{"formula": "thallium(I) hexanitrocobaltate(III)", "sg": "No. 202", "xc": "PBEsol with ACBN0's U's", "average p-shell U value of the most electronegative anion from the ACBN0 functional [eV]": 4.6}